Computed values

* the reaction CH3CH(CH3)CH(CH3)CH3* → CH3CH(CH3)C(CH3)CH3* + H* on Ru(10-15): optB88-vdW//rev-vdW-DF2 (remark: not checked against measurements) reaction energy (each species adsorbed separately) -0.17 eV